Computed values

When Zr₆Si (space group Fmmm) is calculated with r2SCAN meta-GGA, the formation energy is -0.32 eV per atom. We ran r²SCAN+U on AlFeAc₂O₆ (space group P4/nbm) and found that its bulk modulus is 189 GPa.